DFT results

| Crystal | System | Theory | Remark | Segregation energy at the preferred site with respect to the substitutional position in bulk Cu (negative = exothermic) [eV] |
|---|---|---|---|---|
| Pt segregated at the Σ5 (310)[001] symmetric tilt grain boundary in fcc Cu | one solute atom per 0.81 nm² | RPBE | the same calculation in r2SCAN missed its lab check | -0.20 |